- ordered Hf₁.₅Zr₀.₅Sn (P-4m2): DFT-LDA (remark: doubtful: it includes the strain energy of another functional's geometry) E_f -0.37 eV/atom
- PbSrBrCl₃ (Pmm2): AM05 E_f -1.73 eV/atom